Computed values

reaction Mo((CH3)3CNH)((CH3)3CN)N* → Mo((CH3)3CN)N* + (CH3)3CNH* on Mo/N-terminated β-Mo2N(001) by optB88-vdW//rev-vdW-DF2 (remark: the same calculation in rev-vdW-DF2 missed its lab check) => transition-state energy relative to the adsorbed reactant 1.02 eV
first transition state in the aqueous cleavage of the Si-N bond of Si(OPO(OH)2)(OH)2-NHSiH3 (a cluster model of nitride in phosphoric acid) by HF with H3PO4, 3 further explicit waters, etchant at 1 mol/L, its parts already together, associative path; at this point: Si-O forms by ωB97M-V/SMD//B3LYP-D4 => Wiberg bond index of the Si–N bond to the leaving group 0.55, intrinsic atomic orbital (IAO) charge on the Si center 1.90 e, IAO partial charge of the leaving nitrogen atom -0.95 e, Wiberg bond index of the forming Si–O bond 0.14
elementary reaction AlH<sub>3</sub>Cl(ads) + ZrCl<sub>3</sub>(ads) → ZrHCl<sub>3</sub>(ads) + AlH<sub>2</sub>Cl(ads) on the Al-terminated (110) surface of ZrAl<sub>3</sub> (D0_23) by harmonic transition-state theory on optB88-vdW//rev-vdW-DF2 (remark: the same calculation in rev-vdW-DF2 missed its lab check on barriers) => log10 of the forward reaction rate per site in s⁻¹ at unit coverages and 200 °C 12.3, log10 of the forward reaction rate per site in s⁻¹ at unit coverages and 300 °C 12.5, log10 of the forward reaction rate per site in s⁻¹ at unit coverages and 400 °C 12.6, log10 of the reverse rate coefficient in s⁻¹ per surface site at 300 °C, for unit coverages of the reacting species 5.2
amorphous La<sub>2</sub>Si<sub>2</sub>O<sub>7</sub> with one added Mg atom, in the 0 charge state, mean over the most stable site of each cell by r²SCAN+rVV10 on r²SCAN geometries (remark: not checked against measurements; a learned potential made the glass; the glass settled further in some cells) => dissolution energy relative to bulk Mg -0.76 eV, solution energy relative to a free Mg atom -2.58 eV